When MgZn3O4 [No. 8] is calculated with PET-OMAD-S+D3(BJ) (machine-learned potential), the cell volume per atom is 11.6 Å^3/atom. When V_Cl[0] (2-fold site) in HfCl4 [No. 2] (30-atom cell, Cl-rich growth conditions) is calculated with LDA, the formation energy E_f is 4.77 eV. We ran PBEsol on AgAuRe2O8 [No. 82] and found that its formation energy per atom is -1.06 eV per atom. We ran PET-MAD-S 1.6 (machine-learned potential) on the (010) facet of AgCuSnSe3 [No. 8] (d_slab = 6.2 Å) and found that its γ_surf is 0.37 J/m2. When the (010) facet of Nb2AsP [No. 44] (d_slab = 3.4 Å) is calculated with PBEsol, the electron affinity is 4.86 eV. When As_Ge (site 2 of 2) in CGe2Si5 [No. 160] (substitution level 1/8) is calculated with PBE, the substitution energy is 0.04 eV. We ran PBE on In4GaAlP6 [No. 8] and found that its cell volume per atom is 24.4 Å^3/atom. We ran PBEsol on WGeSi [No. 107] and found that its cell volume per atom is 14.1 Å^3/atom. When the (11-20) facet of Zn5S3Se2 [No. 160] (d_slab = 5.8 Å) is calculated with PBEsol, the γ_surf is 0.47 J/m2. We ran vdW-DF2 on O_i[0] in Ga3PAs2 [No. 156] (biaxial ε∥ = -0.75% in (0001) ({111} in cubic indices), 24 atoms/cell, μi from the pure elements) (remark: doubtful: it includes the strain energy of another functional's geometry) and found that its formation energy E_f is -1.06 eV. When Ag substituting for Mg (site 1 of 7) in BaMg14Ga [Amm2] (1 in 28) is calculated with SevenNet-l3i5 (machine-learned potential), the substitution energy is -0.32 eV. When a freestanding sheet of InS [No. 194] (4-layer-thick film) is calculated with PBE0@PBE, the electron affinity is 4.24 eV. We ran r2SCAN+rVV10 on N_Ge in Si4GeC3 [No. 215] (substitution level 1/4) and found that its N(E) within ~0.4 eV of EF is 0.044 states/eV per atom. We ran PBEsol on the (10-10) facet of K2Sb2HfS6 [No. 147] (d_slab = 17.6 Å) and found that its IP is 4.20 eV. When CoCu5S8 [No. 166] is calculated with SevenNet-0 (machine-learned potential), the cell volume per atom is 16.4 Å^3/atom. When a freestanding sheet of Ga2TeSe [No. 186] (4-layer-thick film) is calculated with LDA (remark: doubtful), the electron affinity is 5.35 eV. When the (100) facet of GeSi2C2Sn [No. 119] (d_slab = 3.5 Å) is calculated with WC, the IP is 4.04 eV. We ran r²SCAN on TaNb2N3 [No. 31] and found that its lattice parameter a is 2.948 angstrom, its b lattice parameter is 8.643 angstrom and its c is 5.108 angstrom. When C_N (next to 6 Zr) in Hf3Zr4N7 [No. 2] (substitution level 1/14) is calculated with PBE, the N(E) within ~0.4 eV of EF is 0.315 states/eV per atom. We ran PBE on Ga2Al2Sb3As [R3m] and found that its Hill shear modulus is 30.62 GPa, its VRH-averaged elastic modulus E is 76.34 GPa, its second-order elastic constant C11 is 95.16 GPa, its second-order elastic constant C12 is 29.58 GPa, its second-order elastic constant C13 is 25.15 GPa and its second-order elastic constant C33 is 101.6 GPa. When the (010) facet of SnSiO4 [No. 65] (d_slab = 12.7 Å) is calculated with r²SCAN, the IP is 7.56 eV. When the (010) surface of CdZn2Se3 [Imm2] (12.5 Å film) is calculated with PBE, the computed band gap is 1.36 eV. We ran PBE on the (11-20) facet of W2CO [No. 156] (d_slab = 5.9 Å) and found that its N(E) within ~0.2 eV of EF is 0.395 states/eV per atom. We ran PBE on Ni8Ge5Si3 [No. 6] and found that its N(E) within ~0.4 eV of EF is 0.313 states/eV per atom.